Computed values

a-SiO₂ with an OH site density of 4.1 sites/nm², reaction [C4H12NSi]* + Ru(dmbd)(CO)3 → [C4H12NSi]Ru(dmbd)(CO)2* + CO (Ru(dmbd)(CO)3 = tricarbonyl(2,3-dimethylbutadiene)ruthenium) at a full inhibitor layer of bis(dimethylamino)dimethylsilane (bound by SiMe2(NMe2)2 + H* → SiC4H12N* + C2H7N; 2.1 per nm²), less one molecule per cell,, 1.45 nm² periodic slab model; ωB97M-V//r2SCAN+rVV10 (remark: not checked against measurements; one patch of a glass that a learned potential made; the reference layer relaxed to a lower form; the slab has a lower form); reaction energy (from the separated reactants to the adsorbed products): 0.51 eV; reaction energy (from the separated reactants to the separated products): 0.71 eV
diamond cubic Si in Fd3̄m, #227, interstitial Mo (Moᵢ), neutral, defect concentration 1 × 10²⁰ cm⁻³; HSE06 (partly with r2SCAN force constants) + T-matrix and Boltzmann transport (remark: the same calculation in r2SCAN missed its lab check; from a small supercell, whose images affect the defect strongly); lattice thermal conductivity at 300 K (with only the defect's force-constant change, as if it had no mass): 110 W/(m K)
titanium nitride TiN in Fm3̄m, #225, Nb substituting for Ti at the cation-centred (111) coherent twin boundary; DFT (r2SCAN) (remark: not checked against measurements); segregation energy (on the site nearest the fault plane, negative if bound): -0.580 eV; change in the fault energy per 1% of sites (estimated for a dilute random solution): -7.9 mJ/m²
gas-phase dissociation CF3C≡CF⁺ → C3F3 + F⁺, parent molecule: tetrafluoropropyne; ωB97M-V//ωB97X-D3(BJ) (remark: not checked against measurements); dissociation energy at 0 K: 10.93 eV
*CH₃N(CH)CH₃ → *CH₃N(CH)CH₂ + *H over Ir(111); RPBE//rev-vdW-DF2 (remark: not checked against measurements); reaction energy (each species adsorbed separately): -0.02 eV
tetragonal ZrO₂, interstitial Mg (Mgᵢ); DFT (r2SCAN); distance from the Mg atom to its nearest neighbour, O (charge +2): 1.99 Å; distance from the Mg atom to its nearest neighbour, O (charge +1): 1.97 Å
reduced-density amorphous InGaZnO₄ (ρ = 4.75 g cm⁻³), In atom (neighbours O at 2.09, 2.18, 2.21, 2.29 and 2.29 Å; nearest metal Ga at 2.96 Å; 1.85 Å from the defect) at an O vacancy (charge +2; the missing O was bonded to 2 In and 1 Ga; nearest metals In at 1.9 Å, In at 2.5 Å, Ga at 2.7 Å, Ga at 3.4 Å and In at 3.8 Å); LAK ΔSCF on r2SCAN geometries (remark: not checked against measurements; a learned potential made the glass; without the cell's charged background, about 0.2 eV higher per unit of positive charge); core-level In 3d binding-energy shift (relative to its element's mean in the defect-free film): 1.13 eV
reaction of [GaF₂(H₂O)₄]⁺ with F⁻ in water to give dissolved [GaF₃(H₂O)₃] and H₂O; LC-ωPBE-D3(BJ)/SMD//B3LYP-D4 with no outer waters (remark: the same calculation in ωB97M-V/SMD missed its lab check; the method's mean absolute error on like measurements is 8.8 log units); log10 of the binding constant at 25 °C: 16.7